compound	symmetry	theory	ε′(633 nm)	dielectric loss factor ε″ at 633 nm wavelength
Ca2 Cu1 Ge4 Pt3	P-4m2	DFT-r2SCAN	-11	13
Au4 Ge1 Mg5	P4/mmm	DFT-r2SCAN	-28	11
VMn2Zn	P4/mmm	DFT-r2SCAN	5.6	20
LaIrCuIn5	Imm2	DFT-r2SCAN	-4.1	24
C1 Ru2 Si1 Y1	Cmcm	DFT-r2SCAN	3.4	18
Bi1 O6 Re2	C2/c	DFT-r2SCAN	1.2	5.4
SrNi4C2	Cmmm	DFT-r2SCAN	0.17	13
La4Ga2O	I4/mmm	DFT-r2SCAN	0.56	17
Al2 Fe1 Ru1	P4/mmm	DFT-r2SCAN	-4.6	21
Al2 Au1 Y1	Cmcm	DFT-r2SCAN	7.8	27
La3 Mg1 O1	Imm2	r2SCAN+rVV10	-7.6	17
Cu1 Fe2 Rh1	Cmmm	DFT-r2SCAN	-5.1	26
Cu1 In3 Pd2	P4/mmm	DFT-r2SCAN	-10	16
ZrNiB4	Pbam	DFT-r2SCAN	2.4	16
In1 Ni6 Zr1	P4/mmm	DFT-r2SCAN	-15	29
Ru1 Sc1 Ta1	Cmcm	DFT-r2SCAN	8.9	32
La1 Ni1 Pd1 Sb1 Sn1	P4/nmm	DFT-r2SCAN	2.2	12
Hf2InSb3	P-4m2	DFT-r2SCAN	9.6	14
Al1 La2 Rh2	Cmce	DFT-r2SCAN	1.5	20
C1 N1 P2 Zr4	P-3m1	DFT-r2SCAN	3.3	16
Mg1 O1 Sc2	R3m	DFT-r2SCAN	-4.0	12
Ta13Mo3	Amm2	DFT-r2SCAN	-0.64	16
Ag1 Cu1 La1 Sn2	I-4m2	DFT-r2SCAN	3.9	18
Au3 Ca2 Ge1 Zn4	P-4m2	DFT-r2SCAN	-16	20
Ga5 Rh6	Immm	DFT-r2SCAN	-0.38	16
Sr2PtGa10	I4/mmm	DFT-r2SCAN	0.86	21
BaAu3Sn	I4mm	DFT-r2SCAN	-8.2	15
Y2ZnSe	Cmcm	DFT-r2SCAN	-4.8	7.9
Ga1 In2 Sn3	Cmmm	DFT-r2SCAN	-45	25
Fe1 Ni1 Sc1 Zr1	P4mm	DFT-r2SCAN	-0.08	17
In1 Pd4 Sc1	C2/m	DFT-r2SCAN	-4.1	20
Fe6CoSi	P4/mmm	DFT-r2SCAN	-1.7	21